r2SCAN gives Sr2Ir4AlSi3 in P-4m2 an E_f of -0.89 eV atom⁻¹.
r2SCAN predicts that CaBi2UO8 in Cmmm, #65 has an E_f of -2.19 eV atom⁻¹.
r2SCAN gives C15 ZrW2 an E_f of -0.14 eV atom⁻¹.
r2SCAN gives Sc2ZrO in Cmmm, #65 an E_f of -1.52 eV atom⁻¹.
r²SCAN+U predicts that RbCuInF6 in Imma, #74 has an E_f of -2.57 eV atom⁻¹.
r2SCAN gives CsGeON in Pca2_1, #29 an E_f of -1.09 eV atom⁻¹.
r2SCAN gives MnPd5Ge in P4/mmm, #123 an E_f of -0.44 eV atom⁻¹.
r2SCAN gives Mg3ZrRh4 in P4/mmm, #123 an E_f of -0.71 eV atom⁻¹.
r2SCAN predicts that YSc2PtAu2In3 in Amm2, #38 has an E_f of -0.88 eV atom⁻¹.
r²SCAN+rVV10 predicts that Tl3Pb2TaS6 in C2/m, #12 has an E_f of -0.75 eV atom⁻¹.
r2SCAN gives ScFeCoSi2 in I-4m2 an E_f of -0.59 eV atom⁻¹.
r2SCAN predicts that CoAlGe in P4/nmm has an E_f of -0.26 eV atom⁻¹.
r2SCAN gives Rb3Cu2PdCl9 in P-3m1 an E_f of -1.36 eV atom⁻¹.
r2SCAN gives Th4P3N2 in C2/m, #12 an E_f of -1.77 eV atom⁻¹.
r2SCAN gives CaWB3 in P2_1/m, #11 an E_f of -0.41 eV atom⁻¹.
r2SCAN gives Rh3Ir5 in Pmm2, #25 an E_f of -0.02 eV atom⁻¹.
r2SCAN gives MgZr in Pmmn an E_f of 0.01 eV atom⁻¹.
r2SCAN gives Mg4PdPtGe2 in P-6m2, #187 an E_f of -0.52 eV atom⁻¹.
r2SCAN gives CaGa2Sn in P4/mmm an E_f of -0.31 eV atom⁻¹.
r2SCAN predicts that Sr2CuAu2 in C2/m, #12 has an E_f of -0.61 eV atom⁻¹.
r²SCAN+rVV10 predicts that C22H12S4 in C2/c, #15 has an E_f of 0.08 eV atom⁻¹.
r2SCAN predicts that Ni5RhSe8 in F-43m has an E_f of -0.36 eV atom⁻¹.
r2SCAN predicts that Mg2ZrPd in F-43m, #216 has an E_f of -0.34 eV atom⁻¹.
r²SCAN+rVV10 predicts that Ge2Te2S in Cmc21 has an E_f of -0.06 eV atom⁻¹.